PBE+D3(BJ) predicts that a neutral Hf-on-Ti antisite in trigonal Hf2TiS6 (space group P-3m1) (36-atom supercell, referenced to the pure elements) has an E_form of -1.01 eV.
DFT-LDA predicts that a neutral W vacancy in a sheet of WTe2 (Te-rich limit, 36-atom supercell) (remark: doubtful: it includes the strain energy of another functional's geometry) has an E_form of 3.43 eV.
DFT (PBEsol) gives a neutral N vacancy in hexagonal TaNbN2 (space group P-6m2) (48-atom supercell, referenced to the pure elements) an E_form of 2.98 eV.
DFT (PBEsol) gives a neutral In vacancy in tetragonal Ag6InSn (space group P4/mmm) (32-atom supercell, referenced to the pure elements) (remark: doubtful) an E_form of 1.15 eV.